Crystal & Space group & Functional & Remark & Formation energy referenced to the Immm phases of YSc$_4$N$_5$ and YAl$_4$N$_5$ [meV atom⁻¹] \\
\hline
yttrium scandium aluminum nitride (YSc$_2$Al$_2$N$_5$) & Immm & SevenNet-l3i5+D3(BJ) (machine-learned potential) & doubtful: the cell and its end members may not have kept one structure & 114.3 \\